Computed values

| Compound | Case | Functional | Remark | C_Q(⁷¹Ga) [MHz] | EFG asymmetry parameter η |
|---|---|---|---|---|---|
| amorphous InGaZnO4 of low density (5.24 g/cm³) | Ga atom (neighbours O at 1.84, 1.85 and 1.95 Å; H at 1.57 Å; nearest metal Ga at 3.10 Å; 1.57 Å from the defect) at an O vacancy holding one H (charge +1; as H on metal; the missing O was bonded to 2 Ga and 1 Zn; nearest metals Ga at 1.9 Å, Zn at 2.7 Å, Ga at 3.1 Å, Zn at 3.2 Å and Ga at 3.3 Å) | r²SCAN | such values missed their lab check; a learned potential made the glass; the sign means little, as η is near 1 | 19.6 | 1 |